Q: What does PBEsol give for a neutral Ga vacancy (site 3 of 3) in Ga3Al3AsSb5 (Pm) (24-atom cell)?
A: The mean outward shift of the defect site's first shell of neighbours is -0.317 Å and the largest shift of a host atom is 0.359 Å.

Task: estimate the r2SCAN result for a neutral aluminum vacancy defect (12-fold site) in CaMn$_4$Al$_8$ (#71) (calculated in a cell of 26 atoms) (remark: doubtful).
Answer: mean outward shift of the defect site's first shell of neighbours -0.024 Å and largest shift of a host atom 0.083 Å